Calculated properties

V_O near the HfO<sub>2</sub>/GaAs(001) interface (Ga-terminated GaAs), 0.4 Å into the amorphous HfO2 from interface 2, the lower cation-terminated (001) face of GaAs against HfO2, at a site bonded to 2 Ga + 1 Hf / HSE06 (remark: one site in one model; shallow levels aren't counted; a lower structure may be missing) / most stable defect charge state with the Fermi energy at the valence-band maximum of GaAs: 2 e / favored charge state under n-type-limit conditions, E<sub>F</sub> = E<sub>C</sub> of GaAs: 0.00 e